cubic HgTh (space group Pm$\bar{3}$m, cubic) / r2SCAN / volume: 27.9 Å³/atom
tetragonal Ir$_4$Ti$_2$Li (space group P4/mmm, tetragonal) / r2SCAN / volume: 14.8 Å³/atom